Calculated properties

* ZrRuFePb (space group F-43m): DFT (PBEsol) N(E) within ~0.2 eV of EF 0.256 states/eV per atom, average Fermi velocity 2.189 10⁵ m/s, GH 85.85 GPa, Young's modulus (Voigt–Reuss–Hill average) 223.3 GPa, elastic stiffness coefficient c11 296.4 GPa, elastic stiffness coefficient c12 131.9 GPa
* Nb6C (space group P-31m), on the lattice of Zr6C: r2SCAN meta-GGA N(E) within ~0.2 eV of EF 1.165 states/eV per atom
* PtCd8 (space group I4/mmm): r2SCAN meta-GGA N(E) within ~0.2 eV of EF 0.328 states/eV per atom
* CuNi3S4 (space group P-43m): HSE06 hybrid DFT N(E) within ~0.2 eV of EF 0.405 states/eV per atom
* La2SiO2 (space group I4/mmm): DFT (PBEsol) N(E) within ~0.2 eV of EF 0.842 states/eV per atom, GH 28.04 GPa, Young's modulus (Voigt–Reuss–Hill average) 72.55 GPa, elastic stiffness coefficient c11 112.2 GPa, elastic stiffness coefficient c12 47.21 GPa, elastic stiffness coefficient c13 35.66 GPa
* CoNi2In3 (space group P-3m1): r2SCAN meta-GGA N(E) within ~0.2 eV of EF 0.386 states/eV per atom, spin polarisation near the Fermi level -24.17 %, GH 49.78 GPa, Young's modulus (Voigt–Reuss–Hill average) 132.0 GPa, elastic stiffness coefficient c11 208.7 GPa, elastic stiffness coefficient c12 93.58 GPa
* Ta4Co3 (space group P6/mmm): DFT (PBEsol) N(E) within ~0.2 eV of EF 0.935 states/eV per atom
* V3N (space group P-6m2), at the lattice parameters of Mn3N: r2SCAN meta-GGA N(E) within ~0.2 eV of EF 1.051 states/eV per atom, average Fermi velocity 2.167 10⁵ m/s
* LaTaP2 (space group R-3m): AM05 N(E) within ~0.2 eV of EF 0.352 states/eV per atom, average Fermi velocity 4.558 10⁵ m/s, GH 68.84 GPa, Young's modulus (Voigt–Reuss–Hill average) 174.8 GPa, elastic stiffness coefficient c11 210.2 GPa, elastic stiffness coefficient c12 66.05 GPa
* Cu2Se3 (space group Immm): r2SCAN meta-GGA N(E) within ~0.2 eV of EF 0.339 states/eV per atom
* Ga4SbSe3 (space group I4/mmm): r2SCAN meta-GGA N(E) within ~0.2 eV of EF 0.327 states/eV per atom, GH 31.49 GPa, Young's modulus (Voigt–Reuss–Hill average) 81.65 GPa, elastic stiffness coefficient c11 109.5 GPa, elastic stiffness coefficient c12 42.05 GPa, elastic stiffness coefficient c13 45.29 GPa
* FeCo2Ga4 (space group I4/mmm), +2.4% (001) biaxial strain, out-of-plane dimension fixed: r2SCAN meta-GGA (remark: doubtful) N(E) within ~0.2 eV of EF 0.309 states/eV per atom, spin polarisation near the Fermi level -66.85 %, largest on-site spin moment 2.007 μB
* CSi4 (space group I41/amd): vdW-DF3-opt2 N(E) within ~0.2 eV of EF 0.097 states/eV per atom
* SnMoSe4 (space group Cm), at 2 GPa: r2SCAN+rVV10 N(E) within ~0.2 eV of EF 0.387 states/eV per atom
* Pt4Co2PdNi (space group Amm2): DFT (PBEsol) N(E) within ~0.2 eV of EF 1.321 states/eV per atom, spin polarisation near the Fermi level -55.05 %, largest on-site spin moment 2.003 μB
* Ta3Co5 (space group Cmmm): DFT-LDA N(E) within ~0.2 eV of EF 0.924 states/eV per atom